Formula  Space group  Case  Theory  Remark  Specific surface energy [J/m^2]
MoTiN(1 1 0) surface  I4_1md, No. 109  t_film = 7.4 Å  GGA-PBEsol  -  2.97
B1 scandium antimonide(0 0 1) surface  -  t_film = 8.8 Å  WC  doubtful: it includes the strain energy of another functional's geometry  0.67
manganese phosphide(0 0 1) surface  Pnma, No. 62  t_film = 5.8 Å  r2SCAN meta-GGA  doubtful: it includes the strain energy of another functional's geometry  2.40
RhRu(11-20) surface  R-3m, No. 166  t_film = 5.3 Å  PET-OMAD-S (machine-learned potential)  -  2.91